DFT results

1. 2H-MoS2 [P63/mmc], Se on S's site next to a vacancy of S, 2H polytype, at the measured lattice, charge 0: r2SCAN (remark: such values missed their lab check, which had only other elements) Mo 3d XPS binding energy shift from the pristine host (initial-state approximation, one atom 1.9 Å away from the defect center) -0.10 eV, mean initial-state S 2p binding energy shift of 2 atoms at 2.7 Å from the defect centre, relative to the pristine crystal 0.01 eV, mean initial-state Mo 3d binding energy shift of 2 atoms at 2.9 Å from the defect centre, relative to the pristine crystal -0.04 eV, S 2p XPS binding energy shift from the pristine host (initial-state approximation, one atom 3.5 Å away from the defect center) 0.05 eV, S 2p XPS binding energy shift from the pristine host (initial-state approximation, one atom 3.6 Å away from the defect center) -0.12 eV, Mo 3d XPS binding energy shift from the pristine host (initial-state approximation, one atom 3.6 Å away from the defect center) -0.04 eV